Computed values

## chalcopyrite GeP₂Zn(110) slab, 7.7 Å thick layer
MACE-MPA-0 (machine-learned potential) results
surface energy: 0.64 J/m2

## Sn3S4Se2 in P-3m1, As substituting for Se, 1 in 8
rev-vdW-DF2 results
remark: doubtful
net spin moment of the cell: 0.186 μB
largest spin moment on one atom: 0.037 μB

## trigonal Bi₃Ga₂In in No. 156, neutral Bi vacancy (V_{Bi}) (next to 1 Ga and 3 In), 24 atoms per supercell
DFT-PBE results
mean outward shift of the defect site's first shell of neighbours: -0.378 Å
largest shift of a host atom: 0.652 Å

## AlB2-type B₂Hf in No. 191, N substituting for B (N_{B}), biaxial ε∥ = +1.6% on (0001), doping level 1/16
DFT-PBEsol results
density of states within about 0.4 eV of the Fermi level: 0.200 states/eV per atom

## monoclinic Mo₂S₅Se₃W₂ in No. 8, 2D sheet, number of layers: 2
HSE06@PBE results
remark: doubtful
electron affinity: 3.40 eV

## In2Al3P5 in Imm2, (100) surface, 6.0 Å film
DFT-PBE results
ionization energy: 5.44 eV

## rhombohedral Al₄Ga₃N₈Sc in No. 166
DFT-PBE results
volume: 9.3 Å³/atom

## orthorhombic Al₈CuPt₃ in No. 65, Sn substituting for Al (Sn_{Al}) (next to 4 Pt), 1/16 substitution
PET-OMAD-S (machine-learned potential) results
substitution energy: 0.72 eV

## trigonal Al₂LiNaS₄ in No. 156
PET-MAD-S 1.6 (machine-learned potential) results
volume: 21.5 Å³/atom

## tetragonal GeO₈SiSn₂ in No. 82, neutral Si-on-Sn antisite (Si_{Sn}) (4-fold site), 24 atoms per supercell
DFT-PBEsol results
calculated widest gap near the Fermi level: 1.276 eV
calculated gap between filled and empty levels: 1.276 eV

## tetragonal AsCaFe₂P(100) slab in No. 107, 3.9 Å thick layer
DFT-PBE results
remark: doubtful
ionization energy: 4.71 eV

## Cl₆GeZn, 2D sheet
DFT-PBE results
lattice constant a: 6.194 Å
mean distance to the nearest neighbour: 2.354 Å
height between the outermost atoms: 2.723 Å
mean distance from Ge to its 6 nearest neighbours: 2.336 Å

## rhombohedral CGeSi₂(112̄0) slab in No. 160, 3.4 Å thick layer
MACE-MPA-0 (machine-learned potential) results
surface energy: 0.67 J/m2

## Sr3CaPb2Ti2O12 in P-4
DFT-PBE results
remark: doubtful: it includes the strain energy of another functional's geometry
energy of mixing from Sr2PbTiO6 and Ca2PbTiO6 in the I4/m structure: 2.207 meV/atom

## PdIn in Pm-3m
DFT-PBEsol results
lattice constant a: 3.249 Å
density: 10.71 g/cm³
mean distance to the nearest neighbour: 2.814 Å
shortest distance between two atoms: 2.814 Å
measured: a = 3.246 Å (CsCl type)

## TiO2, (110) film, about 10 Å thick, with Se for the outermost O
HSE03 results
remark: doubtful: this k-mesh is coarse for a metal
work function: 5.56 eV

## cubic ordered In₀.₇₅Ga₀.₂₅Sb in No. 215
revTPSS results
energy of formation: -0.04 eV/atom

## Nb2O5 in Cmmm
DFT-PBE results
density: 4.481 g/cm³
mean distance to the nearest neighbour: 1.943 Å
lattice constant a: 3.851 Å
lattice constant b: 13.18 Å
lattice constant c: 3.881 Å
mean distance from Nb to its 6 nearest neighbours: 2.005 Å
measured: Nb2O5 (monoclinic): density = 4.6 g/cm³

## trigonal HfSe₂Te₂Ti in No. 156
PBE+D3(BJ) results
remark: doubtful
density of states within about 0.4 eV of the Fermi level: 0.344 states/eV per atom

## cubic FeMnPdSi in No. 216
DFT-PBEsol results
density of states within about 0.4 eV of the Fermi level: 0.494 states/eV per atom
spin polarisation near the Fermi level: 40.67 %
largest spin moment on one atom: 3.110 μB

## E-phase NiSiTi(100) slab, 9.2 Å thick layer
DFT-PBE results
work function: 4.70 eV

## orthorhombic O₄PtRh(010) slab in No. 65, 12.8 Å thick layer
DFT-PBEsol results
work function: 6.63 eV

## antifluorite Li2Se in Fm-3m, Cl substituting for Se, 1 in 16
MS2 results
remark: doubtful: it includes the strain energy of another functional's geometry
substitution energy: 1.54 eV

## rhombohedral ordered InP₀.₈Sb₀.₂(112̄0) slab in No. 160, 8.5 Å thick layer
vdW-DF-cx results
remark: doubtful: it includes the strain energy of another functional's geometry
surface energy: 0.64 J/m2

## tetragonal As₂Fe₂LiNa in No. 99, P substituting for As (P_{As}) (site 2 of 2), 1/8 substitution
revTPSS results
density of states within about 0.4 eV of the Fermi level: 0.576 states/eV per atom

## Ru2PtNi in C2/m, (010) surface, 6.7 Å film
r²SCAN+rVV10 results
remark: doubtful: it includes the strain energy of another functional's geometry
surface energy: 2.98 J/m2

## Li3AlGa2S3Se3 in Cm, (010) surface, 11.0 Å film
DFT (LDA) results
remark: doubtful: it includes the strain energy of another functional's geometry
surface energy: 0.43 J/m2

## rhombohedral AlCo(101̄0) slab in No. 166, 4.6 Å thick layer
DFT-PBEsol results
net moment: 0.40 μB/atom

## trigonal In₄SSe₂Te in No. 156, neutral Se-on-In antisite (Se_{In}) (site 3 of 4), 32-atom supercell, referenced to the pure elements
SevenNet-l3i5+D3(BJ) (machine-learned potential) results
defect formation energy: 0.89 eV

## rhombohedral Ag₃BiSe₃ in No. 161
AM05 results
highest zone-centre vibration of the computed cell: 200.5 cm⁻¹

## monoclinic ordered Sb₂Se₁.₅Te₁.₅ in No. 6, 2D sheet, 1 monolayer
PBE+D3(BJ) results
mean distance to the nearest neighbour: 2.776 Å
height between the outermost atoms: 12.05 Å
lattice constant a: 4.102 Å
lattice constant b: 11.36 Å

## rhombohedral CoPd(112̄0) slab in No. 166, 8.0 Å thick layer
DFT (LDA) results
density of states within about 0.2 eV of the Fermi level: 1.343 states/eV per atom
spin polarisation near the Fermi level: -75.06 %
largest spin moment on one atom: 2.050 μB